DFT results

1. tantalum(IV) carbide (No. 225), Pd in solid solution, chemical potentials bounded by the elemental phases or spontaneous vacancy formation, competing compounds not considered: r2SCAN meta-GGA (remark: not checked against measurements) Q_int (equilibrium, Ta-rich, from the most stable site) 7.34 eV, Q_int (equilibrium, C-rich, from the most stable site) 7.55 eV
2. niobium(IV) carbide (No. 225), Ag in solid solution, chemical potentials bounded by the elemental phases or spontaneous vacancy formation, competing compounds not considered: r2SCAN meta-GGA (remark: not checked against measurements; this route is in doubt) Q_int (equilibrium, Nb-rich, from the most stable site) 7.48 eV, Q_int (equilibrium, C-rich, from the most stable site) 7.54 eV
3. TaN (P-62m), dissolved Co, rich limits set by the pure elements or spontaneous vacancies, ignoring other compounds: optB86b-vdW on r2SCAN geometries (remark: not checked against measurements; may not be converged with the cell's size; this route is in doubt) Q_int (equilibrium, Ta-rich, from the most stable site) 3.91 eV, Q_int (equilibrium, N-rich, from the most stable site) 6.59 eV
4. nickel disilicide (No. 225), Mn in solid solution, chemical potentials bounded by the elemental phases or spontaneous vacancy formation, competing compounds not considered: r2SCAN meta-GGA (remark: not checked against measurements) Q_int (equilibrium, Ni-rich, from the most stable site) 5.07 eV, Q_int (equilibrium, Si-rich, from the most stable site) 5.40 eV
5. titanium(IV) carbide (No. 225), Rh in solid solution, chemical potentials bounded by the elemental phases or spontaneous vacancy formation, competing compounds not considered: RPBE on r2SCAN geometries (remark: not checked against measurements) Q_int (equilibrium, Ti-rich, from the most stable site) 5.82 eV, Q_int (equilibrium, C-rich, from the most stable site) 6.33 eV
6. tantalum disilicide (No. 180), Cd in solid solution, chemical potentials bounded by the elemental phases or spontaneous vacancy formation, competing compounds not considered: PBEsol on r2SCAN geometries (remark: not checked against measurements) Q_int (equilibrium, Ta-rich, from the most stable site) 5.97 eV, Q_int (equilibrium, Si-rich, from the most stable site) 5.10 eV
7. IrSi (Pnma), dissolved Ni, rich limits set by the pure elements or spontaneous vacancies, ignoring other compounds: PBEsol on r2SCAN geometries (remark: not checked against measurements) Q_int (equilibrium, Ir-rich, from the most stable site) 2.50 eV, Q_int (equilibrium, Si-rich, from the most stable site) 3.96 eV
8. dinickel silicide (No. 62), Fe in solid solution, chemical potentials bounded by the elemental phases or spontaneous vacancy formation, competing compounds not considered: optB86b-vdW on r2SCAN geometries (remark: not checked against measurements) Q_int (equilibrium, Ni-rich, from the most stable site) 3.87 eV, Q_int (equilibrium, Si-rich, from the most stable site) 4.34 eV
9. niobium subnitride (No. 162), Ir in solid solution, chemical potentials bounded by the elemental phases or spontaneous vacancy formation, competing compounds not considered: r2SCAN meta-GGA (remark: not checked against measurements; a lower, disordered structure isn't counted; this route is in doubt) Q_int (equilibrium, Nb-rich, from the most stable site) 3.86 eV, Q_int (equilibrium, N-rich, from the most stable site) 5.44 eV
10. zirconium disilicide (No. 63), Al in solid solution, chemical potentials bounded by the elemental phases or spontaneous vacancy formation, competing compounds not considered: PBEsol on r2SCAN geometries (remark: not checked against measurements) Q_int (equilibrium, Zr-rich, from the most stable site) 5.08 eV, Q_int (equilibrium, Si-rich, from the most stable site) 3.95 eV
11. zirconium(IV) carbide (No. 225), Si in solid solution, chemical potentials bounded by the elemental phases or spontaneous vacancy formation, competing compounds not considered: r2SCAN meta-GGA (remark: not checked against measurements) Q_int (equilibrium, Zr-rich, from the most stable site) 5.46 eV, Q_int (equilibrium, C-rich, from the most stable site) 4.32 eV
12. Nb4N3 (I4/mmm), dissolved Re, rich limits set by the pure elements or spontaneous vacancies, ignoring other compounds: r2SCAN meta-GGA (remark: not checked against measurements; this route is in doubt) Q_int (equilibrium, Nb-rich, from the most stable site) 7.80 eV, Q_int (equilibrium, N-rich, from the most stable site) 9.43 eV
13. titanium disilicide (No. 63), Ta in solid solution, chemical potentials bounded by the elemental phases or spontaneous vacancy formation, competing compounds not considered: PBEsol on r2SCAN geometries (remark: not checked against measurements) Q_int (equilibrium, Ti-rich, from the most stable site) 6.35 eV, Q_int (equilibrium, Si-rich, from the most stable site) 8.02 eV
14. ZrB2 (P6/mmm), dissolved Ir, rich limits set by the pure elements or spontaneous vacancies, ignoring other compounds: RPBE on r2SCAN geometries (remark: not checked against measurements; may not be converged with the cell's size; this route is in doubt) Q_int (equilibrium, Zr-rich, from the most stable site) 8.13 eV, Q_int (equilibrium, B-rich, from the most stable site) 8.84 eV
15. Ta₄N₅ (No. 87), Fe in solid solution, chemical potentials bounded by the elemental phases or spontaneous vacancy formation, competing compounds not considered: PBEsol on r2SCAN geometries (remark: not checked against measurements; this route is in doubt) Q_int (equilibrium, Ta-rich, from the most stable site) 5.55 eV, Q_int (equilibrium, N-rich, from the most stable site) 6.37 eV
16. vanadium(III) nitride (No. 187), Be in solid solution, chemical potentials bounded by the elemental phases or spontaneous vacancy formation, competing compounds not considered: optB86b-vdW on r2SCAN geometries (remark: not checked against measurements; a structure wasn't relaxed in its final electronic state) Q_int (equilibrium, V-rich, from the most stable site) 4.92 eV, Q_int (equilibrium, N-rich, from the most stable site) 6.05 eV